First-principles data

monoclinic HfO₂, Al–Sn defect pair (AlHf–SnHf), ground-state structure at each charge state q by DD-r2SCAN (remark: not checked against measurements) -> transition level above valence band (-1/-3) 5.14 eV, pressure coefficient of the transition level's height above the valence band (-1/-3) 55 meV/GPa, pressure coefficient of the transition level's depth below the conduction band (-1/-3) -47 meV/GPa
excess Ag atom in non-crystalline La₂Si₂O₇, cell average, taking the minimum-energy configuration from each cell by HSE06 on r2SCAN geometries (remark: not checked against measurements; a learned potential made the glass) -> transition level above valence band (+2/+1) 0.99 eV, transition level above valence band (+1/-1) 4.15 eV
cubic GaP, H at an interstitial site (Hᵢ), μ_tot(q = +1) = 0 μB, μ_tot(q = 0) = 1 μB, q = 0 in a metastable atomic configuration by DFT-HSE06 (remark: one charge is never the lowest (negative U)) -> transition level above valence band (+1/0) 1.76 eV, transition level below conduction band (+1/0) 0.50 eV
AsGeSe [Pnna, No. 52], Si at an interstitial site (Siᵢ) by DFT-HSE06 (remark: a lower state may be missing; a charge may not be stable; this method missed its lab check) -> transition level above valence band (+4/+2) 0.08 eV
4H-SiC [P63mc], interstitial C next to interstitial H, net spin 0 μB at charge +1 and 1 μB at charge 0 by DFT-r2SCAN (remark: this method missed its lab check) -> transition level above valence band (+1/0) 0.96 eV, transition level below conduction band (+1/0) 1.64 eV
cubic AsGa, C–vacancy defect pair (CAs–VAs), overall spin moment 1 μB when the defect charge is -1, 0 μB when it is -2 by DD-r2SCAN (remark: one charge is never the lowest (negative U); the pair isn't bound at some charges) -> transition level above valence band (-1/-2) 1.18 eV, transition level below conduction band (-1/-2) 0.17 eV
diamond cubic Si, Au–Mn defect pair (Au_Si–Mnᵢ), overall spin moment 4 μB when the defect charge is 0, 5 μB when it is -1 by DFT-r2SCAN (remark: this method missed its lab check) -> transition level above valence band (0/-1) 0.65 eV, transition level below conduction band (0/-1) 0.12 eV
MgAl2O4 spinel [Fd-3m], interstitial Ru by G₀W₀@r2SCAN + r2SCAN relaxation energies (remark: a lower state may be missing; less sure for a partly filled d or f shell; a charge may not be stable; the host's gap may be too narrow; not converged with the cell's size; not checked against measurements) -> transition level above valence band (+2/+1) 5.66 eV, transition level above valence band (+1/0) 6.03 eV
zinc-blende ZnS [F-43m], interstitial Mo by G₀W₀@r2SCAN + r2SCAN relaxation energies (remark: a lower state may be missing; less sure for a partly filled d or f shell; the host's gap may be too narrow; not converged with the cell's size; not checked against measurements) -> transition level above valence band (+1/0) 2.83 eV
an extra Ru atom in amorphous GeSe, mean over cells' lowest sites by DD-PBE0 on r2SCAN geometries (remark: not checked against measurements; a learned potential made the glass; a charge between them is left out, as it didn't stay on the guest) -> transition level above valence band (+2/0) 0.40 eV
beta-N₄Si₃, Tc-on-Si substitution (TcSi), overall spin moment 0 μB when the defect charge is -1, 1 μB when it is -2 by DFT-r2SCAN (remark: this method missed its lab check) -> transition level above valence band (-1/-2) 4.09 eV, transition level below conduction band (-1/-2) 0.90 eV
Pb_Sn in free-standing monolayer 1T-SnSe₂ by dielectric-dependent range-separated hybrid r2SCAN (remark: such values missed their lab check) -> transition level above valence band (0/-1) 1.72 eV, transition level below conduction band (0/-1) 0.64 eV, transition level relative to the vacuum level (0/-1) -5.33 eV
wurtzite AlN [P63mc], Zn on Al's site next to interstitial H, net spin 0 μB at charge 0 and 1 μB at charge -1, in a metastable form at charge 0 by HISS (remark: one charge is never the lowest (negative U); this method missed its lab check) -> transition level above valence band (0/-1) 5.87 eV, transition level below conduction band (0/-1) 0.74 eV
wurtzite GaN, Li–Zn defect pair (LiGa–ZnGa), μ_tot(q = 0) = 1 μB, μ_tot(q = -1) = 2 μB, q = 0 in a metastable atomic configuration by DFT-HSE06 (remark: may be a broken-symmetry spin state) -> transition level above valence band (0/-1) 0.39 eV, transition level below conduction band (0/-1) 2.82 eV
excess Ge atom in non-crystalline Ta₃N₅, cell average, taking the minimum-energy configuration from each cell by HSE06 on r2SCAN geometries (remark: not checked against measurements; a learned potential made the glass; charge or spin leaves the guest in some cells; a charge between them is left out, as it didn't stay on the guest) -> transition level above valence band (+4/+2) 1.66 eV
Ge₄SSe₃ [P1̄, No. 2], W at an interstitial site (Wᵢ), alloy with ordered site occupancies by DFT-HSE06 (remark: a lower state may be missing; spin-orbit coupling matters here, and is left out; less sure for a partly filled d or f shell; this method missed its lab check) -> transition level above valence band (0/-2) 1.08 eV, transition level below conduction band (0/-2) 0.39 eV